Computed values

With HSE06 on r2SCAN geometries, we obtain for an O atom (bonded to 4 In; to 3 In without the defect; 3.40 Å from the defect) at an O vacancy with one H 3.8 Å away (charge -1; as H on metal; the missing O was bonded to 3 In; the metals nearest to the vacant site are In at 1.8 Å, In at 1.9 Å, In at 2.2 Å, In at 3.5 Å and In at 3.5 Å) in amorphous In2O3 (remark: such values missed their lab check; a learned potential made the glass; it may ionize in a larger cell; metals trap two of the electrons, and in HSE06 such forms are almost never as stable as charge +1) a ¹⁷O quadrupole coupling constant (C_Q) of -2.96 MHz. Calculations on an O atom (bonded to 3 Zn; 2.89 Å from the defect) at interstitial H (charge -1; as H on metal; nearest metals Zn at 1.6 Å, Zn at 1.7 Å, Zn at 2.9 Å, Zn at 3.1 Å and Ga at 3.2 Å) in amorphous Ga-Zn oxide (Ga:Zn = 1:2) with r²SCAN (remark: such values missed their lab check; a learned potential made the glass; usually not the lowest form at this charge) yield a ¹⁷O quadrupole coupling constant (C_Q) of 4.66 MHz and a quadrupolar asymmetry parameter ηQ of 0.78.